HSEsol gives Cs3MgInSn3 (P212121) a theoretical band gap E_g of 1.30 eV.